KTcCl<sub>3</sub> in #9, S<sub>Cl</sub> (site 1 of 6), 1 of 24 replaced; PBEsol+DMFT; largest lasting moment of a d shell in the paramagnet 0.548 μB; largest instantaneous moment of a d shell 1.753 μB
Mn<sub>2</sub>FeSi in #139, V<sub>Si</sub><sup>0</sup>, 32-atom host supercell; PBEsol+DMFT; largest lasting moment of a d shell in the paramagnet 3.103 μB; largest instantaneous moment of a d shell 3.366 μB